Relaxed structures from a DFT study of HCOO adsorbed on Ir(111) precovered with 2.9 PF3 per nm²

They can include metastable forms and reference structures, such as a clean host or a free molecule. Learned potentials proposed many of the starting structures, and made any amorphous part.

A slab (CF9HIr96O2P3), relaxed in rev-vdW-DF2 with the first 64 atoms held:
112
Lattice="10.9144 0 0 -5.4572 9.4522 0 0 0 27.5" pbc="T T F"
Ir 1.364 0.788 6
Ir 4.093 0.788 6
Ir 6.822 0.788 6
Ir 9.55 0.788 6
Ir 0 3.151 6
Ir 2.729 3.151 6
Ir 5.457 3.151 6
Ir 8.186 3.151 6
Ir -1.364 5.514 6
Ir 1.364 5.514 6
Ir 4.093 5.514 6
Ir 6.822 5.514 6
Ir -2.729 7.877 6
Ir 0 7.877 6
Ir 2.729 7.877 6
Ir 5.457 7.877 6
Ir 0 0 8.228
Ir 2.729 0 8.228
Ir 5.457 0 8.228
Ir 8.186 0 8.228
Ir -1.364 2.363 8.228
Ir 1.364 2.363 8.228
Ir 4.093 2.363 8.228
Ir 6.822 2.363 8.228
Ir -2.729 4.726 8.228
Ir 0 4.726 8.228
Ir 2.729 4.726 8.228
Ir 5.457 4.726 8.228
Ir -4.093 7.089 8.228
Ir -1.364 7.089 8.228
Ir 1.364 7.089 8.228
Ir 4.093 7.089 8.228
Ir 0 1.575 10.456
Ir 2.729 1.575 10.456
Ir 5.457 1.575 10.456
Ir 8.186 1.575 10.456
Ir -1.364 3.938 10.456
Ir 1.364 3.938 10.456
Ir 4.093 3.938 10.456
Ir 6.822 3.938 10.456
Ir -2.729 6.301 10.456
Ir 0 6.301 10.456
Ir 2.729 6.301 10.456
Ir 5.457 6.301 10.456
Ir -4.093 8.665 10.456
Ir -1.364 8.665 10.456
Ir 1.364 8.665 10.456
Ir 4.093 8.665 10.456
Ir 1.364 0.788 12.684
Ir 4.093 0.788 12.684
Ir 6.822 0.788 12.684
Ir 9.55 0.788 12.684
Ir 0 3.151 12.684
Ir 2.729 3.151 12.684
Ir 5.457 3.151 12.684
Ir 8.186 3.151 12.684
Ir -1.364 5.514 12.684
Ir 1.364 5.514 12.684
Ir 4.093 5.514 12.684
Ir 6.822 5.514 12.684
Ir -2.729 7.877 12.684
Ir 0 7.877 12.684
Ir 2.729 7.877 12.684
Ir 5.457 7.877 12.684
Ir -0.002 0.005 14.915
Ir 8.189 0.011 14.903
Ir 9.558 2.347 14.945
Ir 1.36 2.363 14.909
Ir 4.102 2.375 14.897
Ir 6.835 2.361 14.898
Ir -2.721 4.717 14.889
Ir 0.006 4.733 14.913
Ir 2.738 4.718 14.9
Ir 5.454 4.714 14.903
Ir -4.087 7.101 14.919
Ir -1.35 7.082 14.906
Ir 1.358 7.078 14.91
Ir 4.093 7.087 14.891
Ir -2.731 9.445 14.907
Ir 0.009 9.45 14.885
Ir 2.769 1.573 17.038
Ir 0.033 1.572 17.133
Ir 5.459 1.553 17.055
Ir -1.363 3.948 17.068
Ir 1.377 3.929 17.061
Ir 6.849 3.952 17.065
Ir -2.733 6.284 17.064
Ir 2.752 6.311 17.064
Ir 5.469 6.301 17.061
Ir -4.08 8.649 17.139
Ir 4.082 8.623 17.056
Ir -1.344 8.677 17.064
Ir 1.368 8.663 17.06
Ir 8.182 1.566 17.309
Ir 4.107 3.94 17.3
Ir 0.004 6.299 17.301
O 0.254 1.424 19.232
O -4.135 8.859 19.237
P 8.033 1.512 19.458
P 4.093 3.955 19.452
P -0.035 6.31 19.456
C 0.807 0.424 19.785
F 6.61 1.446 20.132
F 3.557 2.697 20.234
F 5.444 4.141 20.235
F 0.225 4.971 20.237
F 3.259 5.051 20.215
F -1.349 6.745 20.201
F 0.973 7.228 20.239
F 8.678 0.316 20.256
F 8.616 2.697 20.307
H 0.845 0.448 20.889

A slab (CF9HIr96O2P3), relaxed in rev-vdW-DF2 with the first 64 atoms held:
112
Lattice="10.9144 0 0 -5.4572 9.4522 0 0 0 27.5" pbc="T T F"
Ir 1.364 0.788 6
Ir 4.093 0.788 6
Ir 6.822 0.788 6
Ir 9.55 0.788 6
Ir 0 3.151 6
Ir 2.729 3.151 6
Ir 5.457 3.151 6
Ir 8.186 3.151 6
Ir -1.364 5.514 6
Ir 1.364 5.514 6
Ir 4.093 5.514 6
Ir 6.822 5.514 6
Ir -2.729 7.877 6
Ir 0 7.877 6
Ir 2.729 7.877 6
Ir 5.457 7.877 6
Ir 0 0 8.228
Ir 2.729 0 8.228
Ir 5.457 0 8.228
Ir 8.186 0 8.228
Ir -1.364 2.363 8.228
Ir 1.364 2.363 8.228
Ir 4.093 2.363 8.228
Ir 6.822 2.363 8.228
Ir -2.729 4.726 8.228
Ir 0 4.726 8.228
Ir 2.729 4.726 8.228
Ir 5.457 4.726 8.228
Ir -4.093 7.089 8.228
Ir -1.364 7.089 8.228
Ir 1.364 7.089 8.228
Ir 4.093 7.089 8.228
Ir 0 1.575 10.456
Ir 2.729 1.575 10.456
Ir 5.457 1.575 10.456
Ir 8.186 1.575 10.456
Ir -1.364 3.938 10.456
Ir 1.364 3.938 10.456
Ir 4.093 3.938 10.456
Ir 6.822 3.938 10.456
Ir -2.729 6.301 10.456
Ir 0 6.301 10.456
Ir 2.729 6.301 10.456
Ir 5.457 6.301 10.456
Ir -4.093 8.665 10.456
Ir -1.364 8.665 10.456
Ir 1.364 8.665 10.456
Ir 4.093 8.665 10.456
Ir 1.364 0.788 12.684
Ir 4.093 0.788 12.684
Ir 6.822 0.788 12.684
Ir 9.55 0.788 12.684
Ir 0 3.151 12.684
Ir 2.729 3.151 12.684
Ir 5.457 3.151 12.684
Ir 8.186 3.151 12.684
Ir -1.364 5.514 12.684
Ir 1.364 5.514 12.684
Ir 4.093 5.514 12.684
Ir 6.822 5.514 12.684
Ir -2.729 7.877 12.684
Ir 0 7.877 12.684
Ir 2.729 7.877 12.684
Ir 5.457 7.877 12.684
Ir 0.006 0.013 14.903
Ir 5.469 0.004 14.938
Ir -1.355 2.358 14.91
Ir 1.354 2.352 14.904
Ir 4.101 2.351 14.899
Ir 6.818 2.356 14.915
Ir -2.724 4.735 14.916
Ir -0.003 4.741 14.915
Ir 2.729 4.711 14.885
Ir 5.474 4.716 14.881
Ir -4.08 7.09 14.899
Ir -1.362 7.078 14.937
Ir 1.36 7.091 14.912
Ir 4.105 7.096 14.885
Ir -2.718 9.446 14.88
Ir 2.714 9.448 14.914
Ir 2.785 6.267 17.047
Ir 2.742 1.567 17.061
Ir 8.207 1.573 17.067
Ir -1.353 3.925 17.064
Ir 1.388 3.936 17.063
Ir 6.825 3.938 17.067
Ir 4.095 3.95 17.055
Ir 0.032 6.286 17.128
Ir 5.446 6.292 17.054
Ir 1.394 8.643 17.128
Ir 4.105 8.642 17.057
Ir -4.081 8.661 17.066
Ir -1.397 8.684 17.064
Ir 0.014 1.567 17.298
Ir 5.464 1.585 17.308
Ir -2.737 6.294 17.307
O 0.215 6.434 19.233
O 1.36 8.406 19.231
P 0.029 1.529 19.451
P 5.43 1.754 19.457
P -2.92 6.292 19.455
C 0.803 7.412 19.784
F 4.774 3.022 20.121
F 6.56 6.274 20.107
F 10.195 0.371 20.207
F 1.406 1.428 20.208
F 4.676 0.667 20.31
F 6.783 1.777 20.255
F -0.571 2.739 20.252
F -2.298 5.117 20.289
F -2.338 7.498 20.284
H 0.829 7.398 20.889

A slab (CF9HIr96O2P3), relaxed in rev-vdW-DF2 with the first 64 atoms held:
112
Lattice="10.9144 0 0 -5.4572 9.4522 0 0 0 27.5" pbc="T T F"
Ir 1.364 0.788 6
Ir 4.093 0.788 6
Ir 6.822 0.788 6
Ir 9.55 0.788 6
Ir 0 3.151 6
Ir 2.729 3.151 6
Ir 5.457 3.151 6
Ir 8.186 3.151 6
Ir -1.364 5.514 6
Ir 1.364 5.514 6
Ir 4.093 5.514 6
Ir 6.822 5.514 6
Ir -2.729 7.877 6
Ir 0 7.877 6
Ir 2.729 7.877 6
Ir 5.457 7.877 6
Ir 0 0 8.228
Ir 2.729 0 8.228
Ir 5.457 0 8.228
Ir 8.186 0 8.228
Ir -1.364 2.363 8.228
Ir 1.364 2.363 8.228
Ir 4.093 2.363 8.228
Ir 6.822 2.363 8.228
Ir -2.729 4.726 8.228
Ir 0 4.726 8.228
Ir 2.729 4.726 8.228
Ir 5.457 4.726 8.228
Ir -4.093 7.089 8.228
Ir -1.364 7.089 8.228
Ir 1.364 7.089 8.228
Ir 4.093 7.089 8.228
Ir 0 1.575 10.456
Ir 2.729 1.575 10.456
Ir 5.457 1.575 10.456
Ir 8.186 1.575 10.456
Ir -1.364 3.938 10.456
Ir 1.364 3.938 10.456
Ir 4.093 3.938 10.456
Ir 6.822 3.938 10.456
Ir -2.729 6.301 10.456
Ir 0 6.301 10.456
Ir 2.729 6.301 10.456
Ir 5.457 6.301 10.456
Ir -4.093 8.665 10.456
Ir -1.364 8.665 10.456
Ir 1.364 8.665 10.456
Ir 4.093 8.665 10.456
Ir 1.364 0.788 12.684
Ir 4.093 0.788 12.684
Ir 6.822 0.788 12.684
Ir 9.55 0.788 12.684
Ir 0 3.151 12.684
Ir 2.729 3.151 12.684
Ir 5.457 3.151 12.684
Ir 8.186 3.151 12.684
Ir -1.364 5.514 12.684
Ir 1.364 5.514 12.684
Ir 4.093 5.514 12.684
Ir 6.822 5.514 12.684
Ir -2.729 7.877 12.684
Ir 0 7.877 12.684
Ir 2.729 7.877 12.684
Ir 5.457 7.877 12.684
Ir -1.35 2.356 14.916
Ir 1.364 2.354 14.912
Ir 4.099 2.358 14.883
Ir 6.827 2.375 14.901
Ir 0.004 4.732 14.893
Ir 2.739 4.738 14.904
Ir 5.473 4.723 14.899
Ir 8.181 4.723 14.905
Ir -4.084 7.1 14.92
Ir -1.358 7.102 14.917
Ir 1.373 7.081 14.904
Ir 4.09 7.073 14.9
Ir -5.452 9.446 14.911
Ir -2.725 9.434 14.932
Ir -0.004 9.445 14.901
Ir 2.725 9.449 14.885
Ir 4.066 8.656 17.041
Ir 0.002 1.58 17.141
Ir 2.761 1.606 17.054
Ir 5.466 1.575 17.058
Ir 8.193 1.551 17.061
Ir -1.334 3.942 17.064
Ir 1.372 3.931 17.061
Ir 4.102 3.913 17.062
Ir -2.716 6.287 17.066
Ir 0 6.272 17.069
Ir 5.47 6.298 17.058
Ir -4.107 8.654 17.133
Ir 1.391 8.675 17.058
Ir 6.836 3.929 17.303
Ir 2.737 6.29 17.308
Ir -1.339 8.662 17.302
O 0.086 1.379 19.239
O -4.31 8.81 19.234
P 6.889 3.917 19.457
P 2.755 6.262 19.458
P -1.181 8.71 19.451
C 0.599 0.36 19.787
F 0.247 8.769 20.119
F 5.888 2.995 20.245
F 8.208 3.485 20.193
F 3.599 5.168 20.212
F 6.629 5.254 20.241
F 1.408 6.063 20.245
F 3.286 7.519 20.244
F 3.641 0.455 20.256
F -1.764 7.526 20.301
H 0.569 0.34 20.891

A slab (CF9HIr96O2P3), relaxed in rev-vdW-DF2 with the first 64 atoms held:
112
Lattice="10.9144 0 0 -5.4572 9.4522 0 0 0 27.5" pbc="T T F"
Ir 1.364 0.788 6
Ir 4.093 0.788 6
Ir 6.822 0.788 6
Ir 9.55 0.788 6
Ir 0 3.151 6
Ir 2.729 3.151 6
Ir 5.457 3.151 6
Ir 8.186 3.151 6
Ir -1.364 5.514 6
Ir 1.364 5.514 6
Ir 4.093 5.514 6
Ir 6.822 5.514 6
Ir -2.729 7.877 6
Ir 0 7.877 6
Ir 2.729 7.877 6
Ir 5.457 7.877 6
Ir 0 0 8.228
Ir 2.729 0 8.228
Ir 5.457 0 8.228
Ir 8.186 0 8.228
Ir -1.364 2.363 8.228
Ir 1.364 2.363 8.228
Ir 4.093 2.363 8.228
Ir 6.822 2.363 8.228
Ir -2.729 4.726 8.228
Ir 0 4.726 8.228
Ir 2.729 4.726 8.228
Ir 5.457 4.726 8.228
Ir -4.093 7.089 8.228
Ir -1.364 7.089 8.228
Ir 1.364 7.089 8.228
Ir 4.093 7.089 8.228
Ir 0 1.575 10.456
Ir 2.729 1.575 10.456
Ir 5.457 1.575 10.456
Ir 8.186 1.575 10.456
Ir -1.364 3.938 10.456
Ir 1.364 3.938 10.456
Ir 4.093 3.938 10.456
Ir 6.822 3.938 10.456
Ir -2.729 6.301 10.456
Ir 0 6.301 10.456
Ir 2.729 6.301 10.456
Ir 5.457 6.301 10.456
Ir -4.093 8.665 10.456
Ir -1.364 8.665 10.456
Ir 1.364 8.665 10.456
Ir 4.093 8.665 10.456
Ir 1.364 0.788 12.684
Ir 4.093 0.788 12.684
Ir 6.822 0.788 12.684
Ir 9.55 0.788 12.684
Ir 0 3.151 12.684
Ir 2.729 3.151 12.684
Ir 5.457 3.151 12.684
Ir 8.186 3.151 12.684
Ir -1.364 5.514 12.684
Ir 1.364 5.514 12.684
Ir 4.093 5.514 12.684
Ir 6.822 5.514 12.684
Ir -2.729 7.877 12.684
Ir 0 7.877 12.684
Ir 2.729 7.877 12.684
Ir 5.457 7.877 12.684
Ir 2.734 0.004 14.913
Ir -1.35 2.363 14.884
Ir 1.38 2.355 14.901
Ir 4.085 2.354 14.903
Ir 6.814 2.364 14.886
Ir -2.723 4.736 14.88
Ir 0.011 4.735 14.901
Ir 2.736 4.729 14.877
Ir 5.457 4.733 14.899
Ir -1.354 7.083 14.911
Ir 1.359 7.087 14.939
Ir 4.104 7.09 14.935
Ir 6.817 7.082 14.915
Ir 0.014 9.433 14.917
Ir 2.732 9.439 14.911
Ir 5.453 9.431 14.915
Ir 8.197 1.615 17.047
Ir -0.007 1.581 17.056
Ir 5.486 1.585 17.062
Ir -1.369 3.918 17.055
Ir 1.381 3.929 17.064
Ir 4.097 3.934 17.063
Ir 6.847 3.912 17.054
Ir 2.744 6.249 17.058
Ir -2.715 6.289 17.07
Ir -4.079 8.664 17.066
Ir -1.36 8.658 17.066
Ir 1.37 8.68 17.132
Ir 4.102 8.681 17.132
Ir 2.741 1.57 17.296
Ir 0.005 6.278 17.3
Ir 5.482 6.276 17.304
O 1.6 8.753 19.236
O 3.88 8.755 19.236
P 2.734 1.611 19.45
P -0.105 6.132 19.449
P 5.599 6.142 19.452
C 2.74 8.771 19.788
F -0.871 4.92 20.101
F 6.375 4.939 20.108
F 1.492 2.213 20.206
F 3.856 2.414 20.207
F 2.847 0.265 20.251
F 1.224 6.003 20.284
F 4.276 6.013 20.296
F -0.787 7.279 20.276
F 6.282 7.299 20.266
H 2.741 8.8 20.892

A slab (CF9HIr96O2P3), relaxed in rev-vdW-DF2 with the first 64 atoms held:
112
Lattice="10.9144 0 0 -5.4572 9.4522 0 0 0 27.5" pbc="T T F"
Ir 1.364 0.788 6
Ir 4.093 0.788 6
Ir 6.822 0.788 6
Ir 9.55 0.788 6
Ir 0 3.151 6
Ir 2.729 3.151 6
Ir 5.457 3.151 6
Ir 8.186 3.151 6
Ir -1.364 5.514 6
Ir 1.364 5.514 6
Ir 4.093 5.514 6
Ir 6.822 5.514 6
Ir -2.729 7.877 6
Ir 0 7.877 6
Ir 2.729 7.877 6
Ir 5.457 7.877 6
Ir 0 0 8.228
Ir 2.729 0 8.228
Ir 5.457 0 8.228
Ir 8.186 0 8.228
Ir -1.364 2.363 8.228
Ir 1.364 2.363 8.228
Ir 4.093 2.363 8.228
Ir 6.822 2.363 8.228
Ir -2.729 4.726 8.228
Ir 0 4.726 8.228
Ir 2.729 4.726 8.228
Ir 5.457 4.726 8.228
Ir -4.093 7.089 8.228
Ir -1.364 7.089 8.228
Ir 1.364 7.089 8.228
Ir 4.093 7.089 8.228
Ir 0 1.575 10.456
Ir 2.729 1.575 10.456
Ir 5.457 1.575 10.456
Ir 8.186 1.575 10.456
Ir -1.364 3.938 10.456
Ir 1.364 3.938 10.456
Ir 4.093 3.938 10.456
Ir 6.822 3.938 10.456
Ir -2.729 6.301 10.456
Ir 0 6.301 10.456
Ir 2.729 6.301 10.456
Ir 5.457 6.301 10.456
Ir -4.093 8.665 10.456
Ir -1.364 8.665 10.456
Ir 1.364 8.665 10.456
Ir 4.093 8.665 10.456
Ir 1.364 0.788 12.684
Ir 4.093 0.788 12.684
Ir 6.822 0.788 12.684
Ir 9.55 0.788 12.684
Ir 0 3.151 12.684
Ir 2.729 3.151 12.684
Ir 5.457 3.151 12.684
Ir 8.186 3.151 12.684
Ir -1.364 5.514 12.684
Ir 1.364 5.514 12.684
Ir 4.093 5.514 12.684
Ir 6.822 5.514 12.684
Ir -2.729 7.877 12.684
Ir 0 7.877 12.684
Ir 2.729 7.877 12.684
Ir 5.457 7.877 12.684
Ir 8.192 0.008 14.911
Ir 9.556 2.348 14.944
Ir 1.349 2.358 14.91
Ir 4.104 2.365 14.882
Ir 6.84 2.364 14.899
Ir -2.722 4.723 14.882
Ir 0.001 4.734 14.911
Ir 2.731 4.731 14.88
Ir 5.471 4.738 14.898
Ir -1.356 7.079 14.911
Ir 1.361 7.083 14.911
Ir 4.107 7.086 14.911
Ir 6.816 7.092 14.942
Ir -2.737 9.433 14.907
Ir 0.012 9.443 14.88
Ir 5.456 9.445 14.917
Ir 2.783 1.588 17.043
Ir 0.033 1.579 17.133
Ir 5.446 1.569 17.052
Ir 1.4 3.929 17.06
Ir 4.088 3.919 17.055
Ir 6.84 3.933 17.066
Ir -1.365 3.95 17.07
Ir -2.707 6.279 17.067
Ir 2.743 6.282 17.066
Ir 4.072 8.64 17.06
Ir -4.071 8.672 17.128
Ir -1.34 8.678 17.064
Ir 1.362 8.667 17.063
Ir 8.179 1.57 17.303
Ir 0.014 6.293 17.305
Ir 5.464 6.279 17.297
O 0.224 1.43 19.234
O -4.088 8.909 19.233
P 5.412 6.114 19.447
P 8.01 1.6 19.452
P 0.036 6.305 19.458
C 0.811 0.451 19.786
F 6.582 1.652 20.114
F 4.745 4.848 20.107
F 0.041 4.94 20.235
F -1.136 7.002 20.238
F 1.237 6.99 20.211
F 8.579 0.398 20.294
F 8.658 2.778 20.265
F 6.758 6.083 20.256
F 4.658 7.205 20.293
H 0.844 0.47 20.89

A slab (F9Ir96P3), relaxed in rev-vdW-DF2 with the first 64 atoms held:
108
Lattice="10.9144 0 0 -5.4572 9.4522 0 0 0 27.5" pbc="T T F"
Ir 1.364 0.788 6
Ir 4.093 0.788 6
Ir 6.822 0.788 6
Ir 9.55 0.788 6
Ir 0 3.151 6
Ir 2.729 3.151 6
Ir 5.457 3.151 6
Ir 8.186 3.151 6
Ir -1.364 5.514 6
Ir 1.364 5.514 6
Ir 4.093 5.514 6
Ir 6.822 5.514 6
Ir -2.729 7.877 6
Ir 0 7.877 6
Ir 2.729 7.877 6
Ir 5.457 7.877 6
Ir 0 0 8.228
Ir 2.729 0 8.228
Ir 5.457 0 8.228
Ir 8.186 0 8.228
Ir -1.364 2.363 8.228
Ir 1.364 2.363 8.228
Ir 4.093 2.363 8.228
Ir 6.822 2.363 8.228
Ir -2.729 4.726 8.228
Ir 0 4.726 8.228
Ir 2.729 4.726 8.228
Ir 5.457 4.726 8.228
Ir -4.093 7.089 8.228
Ir -1.364 7.089 8.228
Ir 1.364 7.089 8.228
Ir 4.093 7.089 8.228
Ir 0 1.575 10.456
Ir 2.729 1.575 10.456
Ir 5.457 1.575 10.456
Ir 8.186 1.575 10.456
Ir -1.364 3.938 10.456
Ir 1.364 3.938 10.456
Ir 4.093 3.938 10.456
Ir 6.822 3.938 10.456
Ir -2.729 6.301 10.456
Ir 0 6.301 10.456
Ir 2.729 6.301 10.456
Ir 5.457 6.301 10.456
Ir -4.093 8.665 10.456
Ir -1.364 8.665 10.456
Ir 1.364 8.665 10.456
Ir 4.093 8.665 10.456
Ir 1.364 0.788 12.684
Ir 4.093 0.788 12.684
Ir 6.822 0.788 12.684
Ir 9.55 0.788 12.684
Ir 0 3.151 12.684
Ir 2.729 3.151 12.684
Ir 5.457 3.151 12.684
Ir 8.186 3.151 12.684
Ir -1.364 5.514 12.684
Ir 1.364 5.514 12.684
Ir 4.093 5.514 12.684
Ir 6.822 5.514 12.684
Ir -2.729 7.877 12.684
Ir 0 7.877 12.684
Ir 2.729 7.877 12.684
Ir 5.457 7.877 12.684
Ir 2.738 -0.001 14.896
Ir 8.187 0.009 14.91
Ir 10.911 0.002 14.887
Ir 1.366 2.37 14.898
Ir 4.103 2.376 14.912
Ir 6.83 2.358 14.908
Ir 9.543 2.357 14.912
Ir -2.721 4.717 14.893
Ir 0.007 4.735 14.915
Ir 2.739 4.72 14.909
Ir 5.451 4.712 14.911
Ir -4.088 7.08 14.895
Ir -1.347 7.08 14.908
Ir 1.36 7.08 14.915
Ir 4.088 7.084 14.898
Ir 0.01 9.451 14.893
Ir 2.727 1.55 17.065
Ir 5.458 1.548 17.07
Ir 0.032 1.56 17.072
Ir -1.359 3.936 17.066
Ir 1.368 3.907 17.071
Ir 6.85 3.949 17.068
Ir -2.742 6.297 17.067
Ir 2.754 6.317 17.069
Ir 5.477 6.312 17.069
Ir 4.123 8.643 17.068
Ir -4.087 8.659 17.078
Ir -1.366 8.677 17.071
Ir 1.369 8.665 17.066
Ir 8.2 1.568 17.308
Ir 4.102 3.934 17.298
Ir 0.006 6.298 17.296
P 8.212 1.548 19.463
P 4.122 3.948 19.454
P -0.008 6.298 19.453
F 9.136 0.527 20.217
F 6.876 1.247 20.234
F 3.482 2.748 20.239
F 8.632 2.847 20.239
F 5.501 3.998 20.209
F 0.347 4.974 20.223
F 3.413 5.121 20.224
F -1.337 6.644 20.214
F 0.952 7.273 20.226
